First-principles data

Within DFT-HSE06, interstitial H near the interface of GeO2 on Ge(001) (1.9 Å into the amorphous GeO2 from interface 2, bonded to 1 O at charge +1, bonded to 1 Ge at charge -1) (remark: one site in one model; shallow levels aren't counted) is found to have a thermodynamically stable charge state across the entire band gap of Ge of 1 e.